Simulation summary

AM05 gives a NbSn2(100) slab (I4/mmm, no. 139) (7.3 Å film) a work function of 3.97 eV.
DFT-PBEsol predicts that a Bi2NiZr4(101) slab (I4/mcm, no. 140) (9.2 Å film) has a surface energy of 1.53 J/m².
vdW-DF3-opt2 predicts that ordered NaBa0.5Sr0.5BO3 (Cm, no. 8) has an electron effective mass of 0.52 electron masses.
GAM predicts that ordered HgAl1.5Ga0.5Se2Te2 (C2, no. 5) (remark: doubtful: it includes the strain energy of another functional's geometry) has a formation energy of -0.15 eV per atom.
SevenNet-l3i5 (machine-learned potential) predicts that Ca2PPt (Amm2, no. 38) has a shear modulus (Hill average) of 28.84 GPa, a Young's modulus (Hill average) of 75.42 GPa, a Poisson's ratio (Hill average) of 0.308, a longitudinal speed of sound in a polycrystal of 4.308 km/s, a transverse speed of sound in a polycrystal of 2.271 km/s and an elastic Debye temperature of 266.9 K.
DFT (r2SCAN) gives a neutral Ga-on-C antisite (site 1 of 2) in Hf8Ga2C3N3 (P-3m1) (48-atom cell) a density of states within about 0.4 eV of the Fermi level of 0.275 states/eV per atom.
hybrid DFT (HSE06) predicts that a BGaP2(11-20) slab (P3m1, no. 156) (7.0 Å film) has an electron affinity of 3.91 eV.
DFT (r2SCAN) predicts that CrO5PZn (P-1, no. 2) has a largest spin moment on one atom of 2.471 μB.
DFT (LDA) gives a sheet of CdSnSCl2 (Cmcm) (2 layers) a hole mass (harmonic mean over directions) of 2.051 m_e.
DFT (r2SCAN) gives a Hf2MnRh(110) slab (P4/mmm, no. 123) (6.7 Å film) a magnetic moment of 0.63 μB per atom.
DFT-PBEsol gives an Ir4Ru5(100) slab (I4/mmm, no. 139) (8.0 Å film) a density of states within about 0.2 eV of the Fermi level of 1.346 states/eV per atom.
DFT (r2SCAN) predicts that an IrMgP(010) slab (P2_1/c, no. 14) (5.2 Å film) has a surface energy of 1.45 J/m².
DFT (r2SCAN) predicts that an Au2Sn2Sr3(001) slab (C2/m, no. 12) (7.6 Å film) has a mean distance to the nearest neighbour of 2.944 Å, a distance between the film's outermost nuclei of 5.338 Å and a shortest distance between two atoms of 2.665 Å.
r2SCAN+D4 predicts that arsenic substituting for tellurium (As_Te) in ordered GaTe0.25S0.75 (P3m1, no. 156) (1 in 4) (remark: doubtful) has a substitution energy of 0.27 eV.
hybrid DFT (HSE06) gives a (101) film of Ta4PtNi (about 8 Å thick) a calculated band gap of 0.00 eV.
DFT (r2SCAN) gives ordered Hf0.5Ti0.5Ag (Cmm2, no. 35) an elastic Debye temperature of 293.0 K.
AM05 predicts that AlBaPd2 (R-3m, no. 166) has a density of states within about 0.4 eV of the Fermi level of 0.467 states/eV per atom.
DFT-PBEsol predicts that BaZn2AsSb (P4/nmm) has a density of states within about 0.2 eV of the Fermi level of 0.264 states/eV per atom.
HSE12+SOC gives a (010) thin film of O2Pb (about 15 Å thick, with S for the outermost O) (remark: doubtful: this k-mesh is coarse for a metal) a work function of 6.68 eV.
r2SCAN+rVV10 predicts that arsenic substituting for sulfur (As_S) (site 4 of 6) in S6Se2Sn3Zr (P3m1, no. 156) (1 in 18) has a substitution energy of 2.16 eV.
r2SCAN+SOC predicts that In substituting for Ga (9-fold site) in CaNiGa6 (P4/mmm) (1 in 24) (remark: doubtful: it includes the strain energy of another functional's geometry) has a substitution energy of 0.37 eV.
DFT-PBEsol predicts that In substituting for Sn in Na2CdSnBr6 (R3) (1 in 4) has a net spin moment of the cell of 1 μB and a largest spin moment on one atom of 0.309 μB.
PET-OMAD-S (machine-learned potential) gives Nb3VO10 (P1) (remark: doubtful: the cell and its end members may not have kept one structure) an energy of mixing from Nb2O5 and V2O5 in the C2/m structure of 17.99 meV/atom.
hybrid DFT (HSE06) gives a EuGePt(001) slab (P2_13, no. 198) (9.7 Å film) a density of states within about 0.2 eV of the Fermi level of 0.339 states/eV per atom, a spin polarisation near the Fermi level of 15.66 % and a largest spin moment on one atom of 6.970 μB.